At the r²SCAN+rVV10 level, the reaction Si-N + H2S → Si-SH + H-N of one molecule with one Si-N bond in amorphous SiCN:H with a hydrogen content of 39 at.% (simulation cell Si36N22C28H54) (at one 1.73 Å bond picked as typical, with the attacked Si bonded to 2 N and 2 C, and the leaving N to 1 H and 2 Si at angles of 121° and 123° to the bond, in the product) (remark: the glass is a bond-switching model; the attacked bond doesn't fully break) shows a distance of the departing nitrogen atom from the attacked silicon atom of 2.09 Å, a distance between the attacked Si and the S of the molecule of 2.22 Å, a distance between the attacking molecule's sulfur and the transferring hydrogen of 2.76 Å and a leaving N–transferred H separation of 1.03 Å.